{"formula": "CaMg4Zr", "sg": "P-6m2", "xc": "MACE-MPA-0 (machine-learned potential)", "remark": "without LO-TO splitting", "highest Γ-point phonon frequency [cm^-1]": 305}
{"formula": "half-Heusler LiInSn", "xc": "DFT (PBEsol)", "remark": "without LO-TO splitting", "highest Γ-point phonon frequency [cm^-1]": 248}